Simulation summary

CoCuAl5 in Cm
functional: EAM (force field)
lowest zone-centre optic mode frequency (negative when imaginary): 105.1 cm-1

AlCaGaS2Se2 in No. 4, +1.6% biaxial strain in the (010) plane
functional: DFT-HSE06
calculated bandgap: 2.38 eV